Simulation summary

We ran AM05 on As1 Cs2 H4 O8 P1 (space group No. 6) (remark: doubtful) and found that its direction-averaged hole mass mh (harmonic mean) is 6.495 mₑ.
When LuAlO3 (lutetium orthoaluminate) (space group No. 161) is calculated with DFT-LDA (remark: doubtful), the direction-averaged hole mass mh (harmonic mean) is 1.727 mₑ.
We ran rev-vdW-DF2 on a sheet of Hf2TiS6 (space group C2/m) (1 layer) and found that its direction-averaged hole mass mh (harmonic mean) is 0.224 mₑ.
We ran GGA-PBEsol on Al1 F9 In2 (space group No. 164) (remark: doubtful) and found that its direction-averaged hole mass mh (harmonic mean) is 2.748 mₑ.
We ran r2SCAN+rVV10 on a 2D sheet of PtS2 (platinum disulphide) (space group No. 164) (4 ML) and found that its direction-averaged hole mass mh (harmonic mean) is 5.080 mₑ.
We ran PBE+D3(BJ) on a 2D sheet of S1 Se1 W1 (space group No. 160) (1-layer) and found that its direction-averaged hole mass mh (harmonic mean) is 0.469 mₑ.
We ran r2SCAN meta-GGA on B1 Rb1 Se3 (space group No. 14) and found that its direction-averaged hole mass mh (harmonic mean) is 1.200 mₑ.
When a sheet of Ga2TeSe (space group P63mc) (3 layers) is calculated with PBE+D3(BJ), the direction-averaged hole mass mh (harmonic mean) is 1.472 mₑ.